{"formula": "monoclinic ZrO2", "sg": "P21/c", "case": "interstitial F next to interstitial H, charge -1, spin 1/2, about C1 symmetry, nucleus: Zr with 7 O at 2.06 to 2.23 Å, 3.42 Å from the atom with the most spin", "xc": "r2SCAN on HSE06 geometries", "remark": "not checked against measurements; this charge is never the stable one", "quadrupolar coupling constant of ⁹¹Zr [MHz]": -25.9}
{"formula": "single Rh adatom on the Rh_0.75Si_0.25 surface alloy on Rh(111) (alloyed in the top layer only)", "xc": "DFT-PBEsol", "remark": "the added element's arrangement is assumed", "d_min(adatom–Rh) at the saddle point of the lowest-energy hopping path [Å]": 2.37, "adatom height at the transition state of the easiest hop, relative to the clean surface's outermost atom [Å]": 1.87, "Bader partial charge at the lowest-barrier hop's transition state [e]": -0.01, "Hirshfeld spin moment (absolute value) of the diffusing adatom at the top of the lowest hopping barrier [μB]": 0.00}
{"formula": "an uncharged 180° domain wall in an NbOI2-type monolayer of NbOI2", "case": "at +4% strain along the metal-oxygen chain axis with the other axis held, started between two pairs of chains, two walls per 2 cells", "xc": "DFT (LDA)", "remark": "not checked against measurements; the wall may be at a saddle, and functionals differ widely", "domain wall energy (negative if stripe domains are favored) [meV/Å]": 0.41, "maximum polar displacement within a domain as a fraction of the single-domain value": 0.99}
{"formula": "SiOCH model surface of methylated a-SiO2 (2.8 Si-CH3/nm², 1.4 OH/nm²)", "case": "reaction O-H* + CoCp(CO)2 → O-Co(CO)2* + CpH (CoCp(CO)2 = dicarbonyl(cyclopentadienyl)cobalt), in-plane cell area 1.45 nm²", "xc": "ωB97M-V//r2SCAN+rVV10", "remark": "not checked against measurements; one patch of a glass that a learned potential made; the slab may have a lower form", "reaction energy with the products still adsorbed, referenced to the separated reactants [eV]": 0.65}
{"formula": "bare Mo(110)", "case": "bis(cyclopentadienyl)dihydridomolybdenum adsorbed on a full inhibitor layer of butanethiol (bound by BuSH → C4H9S* + ½ H2; 5.9 per nm²), less one molecule per cell,, 1.54 nm² cell", "xc": "transition-state theory on optB88-vdW//r2SCAN+rVV10", "remark": "not checked against measurements; with estimated vibrations", "log10 of the molecular desorption rate constant in s⁻¹ at 150 °C": 9.8, "log10 of the molecular desorption rate constant in s⁻¹ at 250 °C": 11.2, "log10 of the molecular desorption rate constant in s⁻¹ at 350 °C": 12.1}
{"formula": "a-InGaZnO4 functionalized with OH at 6.9 groups/nm²", "case": "Zn atom (bonded to 2 Cl, and to 2 O of the surface) of intact adsorbed ZnCl2, θ = 0.86 nm⁻²", "xc": "PBEsol ΔSCF on r2SCAN+rVV10 geometries", "remark": "its lab check passed, but had no case like this; one small patch, and a learned potential made the glass; the surface is metastable, as it has a lower form; a bond of the surface opens", "ΔBE(Zn 2p3/2) vs. the substrate peak [eV]": 1.14}
{"formula": "the gas-phase dissociative electron attachment e⁻ + RhMeF2 → RhMeF + F⁻", "xc": "CCSD(T)//ωB97X-D3(BJ)", "remark": "not checked against measurements", "Eth (thermochemical, 0 K) [eV]": 0.79}
{"formula": "InP", "sg": "F-43m", "case": "pulled along [111] under a steady isostatic pressure of 4 GPa, otherwise free to deform, stress and strain zeroed after pressurization", "xc": "HSE06 on r2SCAN geometries", "remark": "past the first instability in r2SCAN; on a coarse k-mesh that may miss the band edges", "bandgap at the r2SCAN peak stress [eV]": 0.00}
{"formula": "SiH3OC(CF3)(CHC(CF3)(O))(a) → SiH2OC(CF3)(CHC(CF3)(O))(a) + H(a) on iridium(211)", "xc": "RPBE//rev-vdW-DF2", "remark": "it probably has a faster way to split; the saddle is mainly another motion than the bond's breaking", "intrinsic activation energy of the surface step, from the adsorbed reactant [eV]": 0.01, "apparent activation energy relative to the gas-phase reactant [eV]": -0.75}
{"formula": "Nb single atom + V_S(top) in free-standing 1T-PtS2 monolayer", "xc": "r2SCAN+rVV10", "remark": "not checked against measurements; assumes that the spin changes freely; a lower state that displaces an atom of the sheet isn't counted", "penetration barrier through the sheet from the most stable site [eV]": 1.76}
{"formula": "beta-Si3N4 (0001) surface, 6.0 NH2/nm² + 6.0 NH/nm²", "case": "reaction N-AlMe2* + NH3 + NH3 → N-AlMe(NH2)* + CH4 + NH3 (co-reactant's ligand exchange; following N-H* + AlMe3 → N-AlMe2* + CH4; the grafted Al is bonded to one N and two NH2 of the surface), in-plane supercell area 1.50 nm²", "xc": "rev-vdW-DF2//r2SCAN+rVV10", "remark": "not checked against measurements", "co-adsorption energy of both molecules before reaction, negative if bound [eV]": -0.71, "E_rxn at the most stable site found (separated products vs. separated reactants) [eV]": -1.23}
{"formula": "fluorinated rutile SnO2(110) surface (4.7 terminal and 4.7 bridging F per nm²) after adsorption of 4.7 HF per nm²", "case": "1.29 nm² slab cell", "xc": "r2SCAN+rVV10", "remark": "a rebuilt layer, which a real surface needn't reach; sensitive to the slab's thickness", "Q_Bader (mean) of added F bound to 1 H [e]": -0.77, "mean F-H bond length for added F bonded to 1 H [Å]": 0.979}
{"formula": "reaction Ni(CH2CHCH2)* + H* → Ni* + CH3CHCH2* on Si-terminated NiSi2(111)", "xc": "optB88-vdW//rev-vdW-DF2", "remark": "this method puts whole depositions too far uphill", "surface reaction energy ΔE, each adsorbate in its own cell [eV]": 0.11}
{"formula": "gas-phase EI fragmentation pathway TaCl5(PH3) + e⁻ → TaCl4(PH3) + Cl⁺ + 2e⁻", "xc": "ωB97M-V//ωB97X-D3(BJ)", "remark": "not checked against measurements", "Eth (thermochemical, 0 K) [eV]": 16.53}
{"formula": "zinc-blende CoN", "xc": "optB88-vdW//rev-vdW-DF2", "remark": "not checked against measurements; has imaginary modes", "E_form [eV/atom]": -0.04}
{"formula": "RhAl", "sg": "Pm-3m", "case": "free-standing 1.52 nm diameter [110] nanowire, 58 atoms per unit cell, composition Al29Rh29", "xc": "DFT (r2SCAN)", "remark": "this method missed its lab check on elements' work functions; magnetic here, unlike the bulk, perhaps spuriously", "WF [eV]": 4.18}
{"formula": "reaction Ni(acac)* + H* → Ni* + Hacac* on Al/Ni-terminated NiAl(110)", "case": "Hacac: acetylacetone (enol), acac: acetylacetonate", "xc": "harmonic transition-state theory on r2SCAN+rVV10//rev-vdW-DF2", "remark": "the same calculation in rev-vdW-DF2 missed its lab check on barriers; the saddle is only one stage's, and another may be higher; DFT didn't follow the whole path", "log₁₀(k1/s⁻¹), forward step, per site with θ = 1 for each adsorbed reactant, T = 200 °C": -7.3, "log₁₀(k1/s⁻¹), forward step, per site with θ = 1 for each adsorbed reactant, T = 300 °C": -3.7, "log₁₀(k1/s⁻¹), forward step, per site with θ = 1 for each adsorbed reactant, T = 400 °C": -1.2, "log₁₀(k_−1/s⁻¹), reverse step, per site with θ = 1 for each reacting adsorbate, T = 300 °C": 11.5}
{"formula": "amorphous In-Ga-Zn-O (In:Ga:Zn = 3:1:2)", "case": "O atom (bonded to 2 In and 1 Ga; 2.81 Å from the defect) at an O vacancy holding two H (charge 0; as two H on metals; the missing O was bonded to 4 In; nearest metals In at 1.9 Å, In at 2.2 Å, In at 2.4 Å, In at 2.4 Å and Ga at 3.4 Å)", "xc": "HSE06 on r2SCAN geometries", "remark": "such values missed their lab check; a learned potential made the glass", "NQCC C_Q for ¹⁷O [MHz]": 5.24}
{"formula": "the gas-phase dissociative electron attachment e⁻ + TeH(SiMe3) → TeH⁻ + SiMe3", "xc": "CCSD(T)//ωB97X-D3(BJ)", "remark": "not checked against measurements", "Eth (thermochemical, 0 K) [eV]": 0.88}
{"formula": "amorphous Ga2O3 (a-Ga2O3)", "case": "O atom (bonded to 3 Ga; 2.23 Å from the defect) at an O vacancy (charge +2; the missing O was bonded to 3 Ga; nearest metals Ga at 2.2 Å, Ga at 2.3 Å, Ga at 2.7 Å, Ga at 3.3 Å and Ga at 3.8 Å)", "xc": "LAK on r2SCAN geometries", "remark": "such values missed their lab check; a learned potential made the glass", "NQCC C_Q for ¹⁷O [MHz]": 6.62}
{"formula": "m-HfO2", "case": "Br(O), 3-fold Hf-coordinated O site, mean distance 2.08 Å, total magnetic moment 0 μB for q = +3 and 1 μB for q = +2", "xc": "hybrid DFT (HSE06)", "remark": "it has rearranged away from the named sites; a lower electronic state was found; one charge is never the lowest (negative U); such values missed their lab check", "emission linewidth at 0 K for electron capture by the +3 charge state [eV]": 0.69}
{"formula": "amorphous In-Ga-Zn-O (In:Ga:Zn = 1:1:2)", "case": "O atom (bonded to 3 In and 1 Zn at 1.88 to 2.48 Å), undefected host, quenched structure no. 2", "xc": "LAK on r2SCAN geometries", "remark": "such values missed their lab check; a learned potential made the glass", "NQCC C_Q for ¹⁷O [MHz]": 3.63}
{"formula": "an isolated pair of neutral As and Mo atoms", "case": "lowest electronic state found, the interaction energy over the bare nuclei's repulsion", "xc": "scalar-relativistic r2SCAN", "remark": "not checked against measurements", "V(r)/[Z₁Z₂e²/(4πε₀r)] at a separation of 1.3 Å": 0.00284, "V(r)/[Z₁Z₂e²/(4πε₀r)] at a separation of 1.4 Å": 0.00192, "V(r)/[Z₁Z₂e²/(4πε₀r)] at a separation of 1.5 Å": 0.00122, "V(r)/[Z₁Z₂e²/(4πε₀r)] at a separation of 1.6 Å": 0.000720, "V(r)/[Z₁Z₂e²/(4πε₀r)] at a separation of 1.8 Å": 0.000106, "V(r)/[Z₁Z₂e²/(4πε₀r)] at a separation of 2 Å": -0.000178}
{"formula": "bare tungsten(110)", "case": "reaction Si2Cl6 → Si2Cl5* + Cl* at a full inhibitor layer of (dimethylamino)trimethylsilane (bound by SiMe3(NMe2) → SiC5H14N* + ½ H2; 2.0 per nm²), lateral cell area 1.48 nm², under 10 Pa of gas", "xc": "transition-state theory on rev-vdW-DF2//r2SCAN+rVV10", "remark": "not checked against measurements; from a constrained structure, not a true saddle; other bonds change too; the inhibitors move aside, over an unknown barrier; the rate leaves out the wait in a deeper state, so may be far too fast; the top may be a constrained point on the way into the layer; with estimated vibrations", "log10(r_net / s⁻¹) per site at 250 °C, competing reactions neglected": -10.4, "log10(r_net / s⁻¹) per site at 400 °C, competing reactions neglected": -8.3, "log10(r_net / s⁻¹) per site at 550 °C, competing reactions neglected": -6.9}
{"formula": "amorphous In-Ga-Zn-O (In:Ga:Zn = 2:2:1)", "case": "Ga atom (bonded to 4 O at 1.84 to 1.89 Å) (the lower in coupling of 2 such), undefected host, quenched structure no. 4", "xc": "r2SCAN with semicore states", "remark": "such values missed their lab check; a learned potential made the glass; the sign means little, as η is near 1", "C_Q (e²qQ/h) of ⁷¹Ga [MHz]": -18.7}
{"formula": "an isolated pair of neutral Sc and Cs atoms", "case": "lowest electronic state found", "xc": "scalar-relativistic r2SCAN", "HOMO energy at 1.2 Å [eV]": -3.96, "HOMO energy at 1.3 Å [eV]": -3.34, "HOMO energy at 1.4 Å [eV]": -3.23, "HOMO energy at 1.5 Å [eV]": -2.81, "HOMO energy at 1.6 Å [eV]": -2.69, "HOMO energy at 1.8 Å [eV]": -2.78}
{"formula": "Mg-substituted polar orthorhombic ZrO2 with Mg on 6.25% of cation sites and 3.12% of the O sites vacant to compensate it", "case": "unstressed, one Zr30Mg2O62 SQS, uniform polarization inversion, polar → tetragonal → reversed polar", "xc": "r2SCAN+rVV10", "remark": "this method missed its lab check; real films switch at far lower fields", "forward intrinsic coercive field (maximum-slope estimate from the switching path) [MV/cm]": 5.5, "intrinsic coercive field from the maximum slope of the switching path, backward [MV/cm]": 4.6}
{"formula": "Al3Sc", "sg": "Pm-3m", "case": "free-standing 1.68 nm diameter [111] nanowire, 92 atoms per repeat, as Al69Sc23", "xc": "PBEsol on rescaled r2SCAN geometries", "DOS at EF [states/(eV atom)]": 0.486}
{"formula": "t-Hf0.5Zr0.5O2 (101) slab in vacuum (P42/nmc, 6 cation layers)", "case": "indexed on a 3.6 × 3.6 × 5.2 Å cell, Hf and Zr in alternate planes, bare, doped with 2 La for Hf and 1 O vacancy per 45 Å² cell, dopants in the second cation layer", "xc": "one-shot HSE06 on r2SCAN+rVV10 orbitals and geometries", "remark": "not checked against measurements; the doped film is only metastable; the k-mesh can miss a band edge", "ionisation energy at the face closer to the dopants [eV]": 6.56, "ionization energy (IE) on the side opposite the dopants [eV]": 7.89, "EA (surface nearest the dopants) [eV]": 1.70, "χ (surface far from the dopants) [eV]": 3.02, "calculated band gap (counting any surface states) [eV]": 4.86}
{"formula": "3R-MoS2", "sg": "R3m", "case": "C(Mo), chemical potentials referenced to the elemental phases", "xc": "rev-vdW-DF2 with HSE06 band edges", "remark": "not checked against measurements", "defect formation energy E^f for a mid-gap Fermi level [eV]": 7.38, "ground-state defect charge for EF − EV = Eg/2 [e]": -1}
{"formula": "Ga-substituted SiGe (F-43m, 3.12% Ga occupancy on the Ge site, 7.3×10²⁰ cm⁻³)", "case": "chemically ordered alloy, periodic neutral impurities, r2SCAN lattice of the undoped host, spin-orbit coupling neglected", "xc": "DFT (r2SCAN)", "remark": "not checked against measurements", "Fermi level position below the valence band maximum of the undoped host at the same hole concentration with a jellium background [eV]": 0.295}
{"formula": "Ge–Si oxidation by HO2⁻(aq) in SiGe modeled as the Ge(SiH3)(OH)2-SiH3 cluster", "case": "additional explicit waters: none, etchant: 1 mol/L, oxidation mechanism: stepwise", "xc": "ωB97M-V/SMD//B3LYP-D4", "remark": "this method missed its lab check; no saddle was found, so a constrained structure stands in for it; with so few waters the separated reactants lie too high, so the etchant seems too reactive", "electronic energy change from the isolated reactants to transition state 2 (Ge-Si bond dissociation) [kJ mol⁻¹]": -70.5}